- NiTi2Si3 (C222): PET-OMat-S (machine-learned potential) ΔHf -0.4 eV/atom
- NbAs2 (C2/m), C2 before optimization: PBE (remark: doubtful: it includes the strain energy of another functional's geometry) relative total energy (C2/m phase taken as zero) 0.11 meV/atom
- MoWN2 (Pmm2): SevenNet-0 (machine-learned potential) bulk modulus B 335 GPa
- PdCo (P-6m2): PBEsol (remark: without LO-TO splitting) highest optical phonon frequency at Γ 267 1/cm
- In2PAs (R3m), -2.4% biaxial strain in the (11-20) plane: GFN1-xTB (tight binding) ΔE vs. the undeformed cell 8.655 meV/atom, mean in-plane stress (negative in compression) -2.078 GPa
- GeTiO3 (Amm2), at 8 GPa: PBEsol+U calculated electronic band gap 2.2 eV
- rocksalt ScN, strained +0.75% in shear between [001] and [110]: PET-OMAD-S (machine-learned potential) ΔE vs. the undeformed cell 0.340 meV/atom, shearing stress (τ) 1.269 GPa
- ZnGaInO4 (R3m), -1% (0001) biaxial strain: PET-MAD-S 1.6 (machine-learned potential) V/N 12 Å^3/atom
- Zn6SSe5 (C2/m): PBE (remark: doubtful) density of states N(E) averaged over approximately EF ± 0.4 eV 0.217 states/eV per atom
- Na2CO3 (P63/mmc), +4.5% biaxial strain in the (0001) plane, other dimensions held: r2SCAN electron effective mass 0.61 mₑ
- SnO2 (P42/nmc), in the unit cell of ZrO2: PBE (remark: doubtful) ⟨ε∞⟩ 5.952, orientationally averaged refractive index in the long-wavelength limit 2.440; vs measured: unstrained SnO2 (rutile, P42/mnm): electronic permittivity = 3.9, refractive index = 2.006
- SnTaTe4 (P-6m2), strained +4.5% in shear between [11-20] and [0001]: rev-vdW-DF2 average nearest-neighbor distance ⟨dNN⟩ 2.940 Å, shortest bond length from Ta to its first coordination sphere 2.807 Å, maximum first-shell Ta–neighbour separation r_max 2.815 Å
- Ir2CoNi5Si8 (Pm), +4.5% biaxial strain in the (001) plane: r2SCAN density of states N(E) averaged over approximately EF ± 0.4 eV 0.320 states/eV per atom
- MoHfTi2C4 (P2/m): LAK density of states N(E) averaged over approximately EF ± 0.2 eV 0.356 states/eV per atom
- Cs6OCl4 (R-3c), -1% (0001) biaxial strain: PET-OMat-S+D3(BJ) (machine-learned potential) ΔE vs. the undeformed cell 0.595 meV/atom, mean in-plane stress (negative in compression) -0.255 GPa
- Tl2CsScF6 (I4/m): r2SCAN electron effective mass 0.54 mₑ